Simulation summary

Crystal	Space group	Case	Theory	Result
trigonal HfO$_6$Zr$_2$	P-3m1	at 5 gigapascals	DFT-r2SCAN	mean electron effective mass 0.94 m_e
In2GaAs2Sb	Cm	-0.8% biaxial strain in the (100) plane	DFT-PBEsol	calculated band gap 0.00 eV